Simulation summary

DFT-r2SCAN gives Ni9Zn2Ga (P4/mmm) a ρλ product along the least favorable axis of 12.4 ×10⁻¹⁶ Ω m² and a charge-current spin polarization Pj of 26 %.
r²SCAN+rVV10 gives GaGeSb (R-3m) a cell volume per atom of 27 Å^3/atom.